DFT results

LuSc3In4 (I4/mmm) by WC (remark: doubtful: it includes the strain energy of another functional's geometry) -> ΔH_mix relative to ScIn (P4/mmm) and LuIn (P4/mmm) 6.485 meV atom⁻¹